When a Zn atom (neighbours O at 1.90, 1.92, 1.99 and 2.12 Å; nearest metal Ga at 2.83 Å; 6.59 Å from the defect) at an O vacancy (charge +1; the missing O was bonded to 3 In and 1 Zn; nearest metals In at 2.3 Å, In at 2.4 Å, Zn at 2.5 Å, In at 2.8 Å and Ga at 3.0 Å) in amorphous InGaZnO_x (In/Ga/Zn molar ratio 2/1/3) is calculated with LAK on r2SCAN geometries (remark: a learned potential made the glass; this form is never the stable one in HSE06), the net s spin on the atom (in its PAW sphere) is -0.002 electrons, the net p spin on the atom (in its PAW sphere) is -0.002 electrons and the net d spin on the atom (in its PAW sphere) is 0.004 electrons. We ran r²SCAN on copper on the silicon sublattice at the Si core of a basal 30° Shockley partial in silicon carbide (SiC) (space group P6₃mc) (4H polytype, Burgers vector 1/3⟨1-100⟩, line along ⟨11-20⟩, glide plane (0001), core structure: glide set, with its core atoms paired along the line, one defect per 12.3 Å of line) (remark: not checked against measurements) and found that its transition level above the bulk valence band (+1/0, at the core) is 0.53 eV, its transition level above the bulk valence band (0/-1, at the core) is 1.36 eV, its transition level above the bulk valence band (+1/0, in the bulk) is 0.02 eV, its transition level above the bulk valence band (0/-1, in the bulk) is 0.97 eV, its transition level above the bulk valence band (-1/-2, in the bulk) is 1.63 eV and its transition level above the bulk valence band (-2/-3, in the bulk) is 2.35 eV. We ran r2SCAN+rVV10 with HSE06 band edges on substitutional chromium on the boron site in h-boron nitride (Δμi = 0 for all elements, relative to the elemental phases) (remark: not converged with the cell's size; not checked against measurements) and found that its formation energy with Fermi level in mid gap is 4.76 eV and its most stable charge with Fermi level in mid gap is 0.00 e. When the third transition state of the Ge-O cleavage reaction in the aqueous etching of GeO₂ by H₂SO₄ (modeled with the Ge(OH)₃-OGe(OH)₃ cluster) (3 further explicit waters, etchant at 1 mol/L, its parts already together, associative path; at this point: H transfer) is calculated with B3LYP-D4/C-PCM, the Ge-O distance (bond to the leaving group) is 2.001 Å and the magnitude of the imaginary frequency is 510 cm-1. We ran r2SCAN ΔSCF on r2SCAN+rVV10 geometries on a surface O atom (bonded to H and Al, and to Si of the adsorbate; 0.1 Å below the adsorbate-free surface's top heavy atom) beside intact adsorbed SiH3Cl on amorphous Al2O3 with 7.2 OH per nm² (coverage 0.90 per nm²) (remark: its lab check passed, but had no case like this; one small patch, and a learned potential made the glass; the surface is metastable, as it has a lower form; a bond of the surface opens) and found that its core-level O 1s binding energy (from the vacuum level of the adsorbate-free surface, calibrated to one measured line) is 538.15 eV, its core-level O 1s binding-energy shift (relative to the substrate's own line) is 2.12 eV, its initial-state part of the O 1s shift (relative to the substrate's own line) is 1.31 eV and its final-state (screening) part of the O 1s shift (relative to the substrate's own line) is 0.81 eV. When the reaction O-H* + HfCl4 → O-HfCl3* + HCl at a full inhibitor layer of trimethoxy(phenyl)silane (bound by SiPh(OMe)3 + H* → SiC8H11O2* + CH4O; 2.5 per nm²) on a-HfO₂ slab with 6.7 surface OH per nm² (at a gas pressure of 10 Pa, in a 1.19 nm² simulation cell) is calculated with transition-state theory on r2SCAN+rVV10 (remark: not checked against measurements; an unconfirmed saddle; one patch of a glass that a learned potential made; other bonds change too; with estimated vibrations), the Arrhenius activation energy of the reaction from the adsorbed state (250 °C) is 1.37 eV, the log10 of the prefactor of the reaction from the adsorbed state in s⁻¹ (250 °C) is 13.1, the log10 of the rate constant of the reaction from the adsorbed state in s⁻¹ (250 °C) is -0.1, the log10 of the reverse rate constant in s⁻¹ (250 °C) is 8.5 and the log10 of the reaction probability per collision (250 °C) is -9.6. We ran DD-PBE0 on HSE06 geometries on substitutional carbon on the silicon site neighboring an oxygen monovacancy in α-quartz silica (space group P3₂21) (charge +1, spin 1/2, about C1 symmetry, nucleus: O with 1 C at 1.28 Å and 1 Si at 1.71 Å, 3.62 Å from the atom with the most spin) (remark: this charge is never the stable one) and found that its isotropic ¹⁷O hyperfine coupling a is -5.41 MHz, its axial ¹⁷O hyperfine coupling b (A∥ = a + 2b) is -1.12 MHz, its quadrupole coupling eQVzz/h of ¹⁷O is -9.33 MHz and its net spin on the atom (in its Voronoi cell) is 0.015 electrons. When substitutional aluminum on the zirconium site in HZO (HfZrO₄) (space group Pc) (spin-1/2 center of approximate C1 symmetry in the 0 charge state, polar o-phase, Hf and Zr ordered on alternate (001) planes) is calculated with PBEsol on HSE06 geometries (remark: a lower, rearranged state exists), the net spin on all the Al atoms is -0.01 electrons, the net spin on all the Hf atoms is -0.01 electrons, the net spin on all the O atoms is 1.02 electrons and the net spin on all the Zr atoms is -0.01 electrons. When V_O with 2 added H near the a-HfO₂/a-In₃GaZn₂O₈ interface (0.5 angstroms inside the In₃GaZn₂O₈ (amorphous) from interface 2) is calculated with HSE (remark: one site in one model; the defect moves or rebonds away from this site; a lower structure may be missing; not checked against measurements), the binding energy (positive if bound) relative to 2 free H atoms (charge +2 before and after) is 4.47 eV. When the aqueous cleavage of the Si-O bond of Si(OSiH3)3-OSiH3 (a cluster model of SiO2) by HF with H3O⁺ (3 further explicit waters, etchant at 1 mol/L, its parts already together, associative path) is calculated with PBE0-D3(BJ)/SMD//B3LYP-D4 (remark: this method missed its lab check; the change with temperature is unreliable), the log10 of the Eyring rate per bond in s⁻¹ (80 °C, 1 mol/L of preassociated etchant) is -1.2. We ran LAK on r2SCAN geometries on an O atom (bonded to 1 In, 1 Ga and 1 Zn; 3.19 Å from the defect) at an O vacancy holding one H (charge +1; as H on metal; the missing O was bonded to 1 Ga and 3 Zn; nearest metals Ga at 1.7 Å, Zn at 2.0 Å, Zn at 2.3 Å, Zn at 2.6 Å and Ga at 3.8 Å) in amorphous InGaZnO₄ with a low mass density of 4.75 g cm⁻³ (remark: such values missed their lab check; a learned potential made the glass) and found that its quadrupole coupling C_Q of ¹⁷O is 5.29 MHz. We ran ωB97M-V//ωB97X-D3(BJ) on the gas-phase dissociative ionization e⁻ + SiMe3(NEt2) → SiMe3⁺ + NEt2 + 2 e⁻ (remark: not checked against measurements) and found that its thermochemical threshold energy at 0 K is 10.15 eV.